Calculated properties

bixbyite In2O3 (Ia-3), Hf on In's site next to N on O's site, charge 0, C1 symmetry
functional: PBEsol at r2SCAN's lattice
N–Hf bond length at the defect: 2.075 angstrom